First-principles data

Task: estimate the r²SCAN result for RuNiSi (space group Pnma).
Answer: elastic modulus c$_{11}$ 356 GPa, elastic modulus c$_{12}$ 198 GPa, elastic modulus c$_{13}$ 208 GPa, elastic modulus c$_{22}$ 405 GPa, elastic modulus c$_{23}$ 188 GPa and elastic modulus c$_{33}$ 382 GPa

Q: What does r²SCAN give for Ru$_3$Ti$_2$Sc (space group P4/mmm)?
A: The elastic modulus c$_{11}$ is 393 GPa, the elastic modulus c$_{12}$ is 110 GPa, the elastic modulus c$_{13}$ is 108 GPa, the elastic modulus c$_{33}$ is 368 GPa, the elastic modulus c$_{44}$ is 76.2 GPa and the elastic modulus c$_{66}$ is 75.2 GPa.

Q: What does r²SCAN give for VBiCaO$_5$ (space group P$\bar{1}$)?
A: The elastic modulus c$_{24}$ is -11.0 GPa, the elastic modulus c$_{25}$ is 3.2 GPa, the elastic modulus c$_{26}$ is 4.6 GPa, the elastic modulus c$_{34}$ is -2.8 GPa, the elastic modulus c$_{35}$ is -17.4 GPa and the elastic modulus c$_{36}$ is -21.4 GPa.

Task: estimate the r²SCAN result for Mn$_3$N$_2$ (space group R$\bar{3}$c).
Answer: elastic modulus c$_{11}$ 180 GPa, elastic modulus c$_{12}$ 54.7 GPa, elastic modulus c$_{13}$ 67.8 GPa, elastic modulus c$_{33}$ 237 GPa, elastic modulus c$_{44}$ 75.1 GPa and elastic modulus c$_{14}$ 2.4 GPa

Q: What does r²SCAN give for TiCu$_4$Se$_4$ (space group I$\bar{4}$2m)?
A: The elastic modulus c$_{11}$ is 106 GPa, the elastic modulus c$_{12}$ is 47.3 GPa, the elastic modulus c$_{13}$ is 53.2 GPa, the elastic modulus c$_{33}$ is 102 GPa, the elastic modulus c$_{44}$ is 34.8 GPa and the elastic modulus c$_{66}$ is 42.0 GPa.

Q: What does r²SCAN give for RhNi$_2$Nb (space group Pmmn)?
A: The elastic modulus c$_{44}$ is 93.4 GPa, the elastic modulus c$_{55}$ is 80.1 GPa and the elastic modulus c$_{66}$ is 84.9 GPa.

Q: What does r²SCAN give for Ti$_3$CS$_3$ (space group P2$_1$/m)?
A: The elastic modulus c$_{46}$ is -3.6 GPa.

Q: What does r²SCAN give for UMgPb$_2$O$_6$ (space group P2$_1$/c)?
A: The elastic modulus c$_{46}$ is 4.9 GPa.

Q: What does r²SCAN give for Sn$_2$CuCa$_8$ (space group C2/m)?
A: The elastic modulus c$_{44}$ is 24.5 GPa, the elastic modulus c$_{55}$ is 11.5 GPa, the elastic modulus c$_{66}$ is 29.6 GPa, the elastic modulus c$_{15}$ is -7.1 GPa, the elastic modulus c$_{25}$ is 3.3 GPa and the elastic modulus c$_{35}$ is -3.2 GPa.

Task: estimate the r2SCAN+rVV10 result for C22H22CoN8O6S2 (space group P-1).
Answer: elastic modulus c$_{44}$ 10.2 GPa, elastic modulus c$_{55}$ 8.6 GPa, elastic modulus c$_{66}$ 5.3 GPa, elastic modulus c$_{14}$ 1.2 GPa, elastic modulus c$_{15}$ 7.1 GPa and elastic modulus c$_{16}$ -2.8 GPa

Q: What does r²SCAN give for Y3MnAu5 (space group No. 148)?
A: The elastic modulus c$_{11}$ is 140 GPa, the elastic modulus c$_{12}$ is 79.1 GPa, the elastic modulus c$_{13}$ is 77.9 GPa, the elastic modulus c$_{33}$ is 145 GPa, the elastic modulus c$_{44}$ is 25.1 GPa and the elastic modulus c$_{14}$ is -1.6 GPa.

Q: What does r²SCAN give for NdIr3 (space group R-3m)?
A: The elastic modulus c$_{11}$ is 319 GPa, the elastic modulus c$_{12}$ is 177 GPa, the elastic modulus c$_{13}$ is 133 GPa, the elastic modulus c$_{33}$ is 375 GPa, the elastic modulus c$_{44}$ is 50.3 GPa and the elastic modulus c$_{14}$ is 32.0 GPa.

Task: estimate the r2SCAN+rVV10 result for C$_{15}$H$_{10}$ClNO$_2$ (space group P$\bar{1}$).
Answer: elastic modulus c$_{45}$ 0.0 GPa, elastic modulus c$_{46}$ 0.0 GPa and elastic modulus c$_{56}$ 0.2 GPa

Q: What does r²SCAN give for HfPd12Sn3 (space group P4/mmm)?
A: The elastic modulus c$_{11}$ is 242 GPa, the elastic modulus c$_{12}$ is 140 GPa, the elastic modulus c$_{13}$ is 136 GPa, the elastic modulus c$_{33}$ is 240 GPa, the elastic modulus c$_{44}$ is 81.8 GPa and the elastic modulus c$_{66}$ is 83.7 GPa.

Q: What does r²SCAN give for Al$_3$PtMg (space group P2$_1$/m)?
A: The elastic modulus c$_{44}$ is 59.1 GPa, the elastic modulus c$_{55}$ is 40.4 GPa, the elastic modulus c$_{66}$ is 50.2 GPa, the elastic modulus c$_{15}$ is -3.9 GPa, the elastic modulus c$_{25}$ is -8.2 GPa and the elastic modulus c$_{35}$ is 18.8 GPa.

Q: What does r²SCAN give for Pt$_2$Rh$_3$V$_4$ (space group C2/m)?
A: The elastic modulus c$_{46}$ is 13.8 GPa.

Q: What does r2SCAN+rVV10 give for Te2SO7 (space group Pmn21)?
A: The elastic modulus c$_{44}$ is 27.6 GPa, the elastic modulus c$_{55}$ is 21.6 GPa and the elastic modulus c$_{66}$ is 29.3 GPa.

Task: estimate the r²SCAN result for α-Li$_3$BO$_3$.
Answer: elastic modulus c$_{44}$ 68.9 GPa, elastic modulus c$_{55}$ 44.1 GPa, elastic modulus c$_{66}$ 27.4 GPa, elastic modulus c$_{15}$ 3.9 GPa, elastic modulus c$_{25}$ -1.1 GPa and elastic modulus c$_{35}$ 23.9 GPa

Q: What does r2SCAN+rVV10 give for C$_9$H$_{10}$Br$_2$O (space group P$\bar{1}$)?
A: The elastic modulus c$_{44}$ is 6.1 GPa, the elastic modulus c$_{55}$ is 4.8 GPa, the elastic modulus c$_{66}$ is 5.6 GPa, the elastic modulus c$_{14}$ is -1.1 GPa, the elastic modulus c$_{15}$ is -0.6 GPa and the elastic modulus c$_{16}$ is 0.3 GPa.

Q: What does r²SCAN give for stillwellite-type PrGeBO$_5$ (space group P3$_1$)?
A: The elastic modulus c$_{15}$ is 0.1 GPa.

Q: What does r2SCAN+U give for MnGeB$_2$O$_6$ (space group R$\bar{3}$)?
A: The elastic modulus c$_{15}$ is -3.8 GPa.

Task: estimate the r²SCAN result for Fe$_4$Y$_7$C$_9$ (space group C2/m).
Answer: elastic modulus c$_{44}$ 42.3 GPa, elastic modulus c$_{55}$ 80.3 GPa, elastic modulus c$_{66}$ 38.4 GPa, elastic modulus c$_{15}$ 17.3 GPa, elastic modulus c$_{25}$ 1.1 GPa and elastic modulus c$_{35}$ -31.3 GPa

Task: estimate the r²SCAN result for AlIn$_2$Y$_3$ (space group P4/mmm).
Answer: elastic modulus c$_{11}$ 76.9 GPa, elastic modulus c$_{12}$ 55.7 GPa, elastic modulus c$_{13}$ 58.2 GPa, elastic modulus c$_{33}$ 74.3 GPa, elastic modulus c$_{44}$ 55.3 GPa and elastic modulus c$_{66}$ 54.8 GPa

Q: What does r2SCAN+rVV10 give for C$_4$H$_{14}$O$_6$P$_2$Sn (space group P2$_1$/c)?
A: The elastic modulus c$_{11}$ is 36.3 GPa, the elastic modulus c$_{12}$ is 10.2 GPa, the elastic modulus c$_{13}$ is 12.6 GPa, the elastic modulus c$_{22}$ is 22.2 GPa, the elastic modulus c$_{23}$ is 7.4 GPa and the elastic modulus c$_{33}$ is 18.2 GPa.

Task: estimate the r²SCAN result for Sc2GaSn (space group P21/m).
Answer: elastic modulus c$_{46}$ 17.3 GPa

Task: estimate the r²SCAN result for fergusonite NbYbO$_4$.
Answer: elastic modulus c$_{46}$ -1.9 GPa

Q: What does r²SCAN give for Ca$_4$K$_2$Si$_8$O$_{21}$ (space group P$\bar{1}$)?
A: The elastic modulus c$_{11}$ is 135 GPa, the elastic modulus c$_{12}$ is 34.0 GPa, the elastic modulus c$_{13}$ is 51.6 GPa, the elastic modulus c$_{22}$ is 113 GPa, the elastic modulus c$_{23}$ is 46.8 GPa and the elastic modulus c$_{33}$ is 145 GPa.

Q: What does r²SCAN give for Sn$_2$BaF$_6$ (space group C2/c)?
A: The elastic modulus c$_{44}$ is 10.6 GPa, the elastic modulus c$_{55}$ is 16.0 GPa, the elastic modulus c$_{66}$ is 17.2 GPa, the elastic modulus c$_{15}$ is 5.8 GPa, the elastic modulus c$_{25}$ is -5.8 GPa and the elastic modulus c$_{35}$ is 9.9 GPa.

Task: estimate the r2SCAN+rVV10 result for PtTe$_5$ (space group C2/m) (remark: elastically unstable).
Answer: elastic modulus c$_{44}$ 21.9 GPa, elastic modulus c$_{55}$ 21.6 GPa, elastic modulus c$_{66}$ 8.5 GPa, elastic modulus c$_{15}$ -32.9 GPa, elastic modulus c$_{25}$ 3.1 GPa and elastic modulus c$_{35}$ -2.3 GPa

Q: What does r2SCAN+rVV10 give for AuAgSr$_2$Sb$_2$ (space group P$\bar{6}$m2)?
A: The elastic modulus c$_{11}$ is 130 GPa, the elastic modulus c$_{12}$ is 53.5 GPa, the elastic modulus c$_{13}$ is 23.6 GPa, the elastic modulus c$_{33}$ is 62.9 GPa and the elastic modulus c$_{44}$ is 27.2 GPa.

Q: What does r²SCAN give for Ga$_3$RuCa$_2$ (space group P6$_3$/mmc)?
A: The elastic modulus c$_{11}$ is 116 GPa, the elastic modulus c$_{12}$ is 37.1 GPa, the elastic modulus c$_{13}$ is 50.6 GPa, the elastic modulus c$_{33}$ is 180 GPa and the elastic modulus c$_{44}$ is 56.6 GPa.

Q: What does r2SCAN+rVV10 give for B1 CeAs?
A: The elastic modulus c$_{11}$ is 168 GPa, the elastic modulus c$_{12}$ is 11.0 GPa and the elastic modulus c$_{44}$ is 33.4 GPa.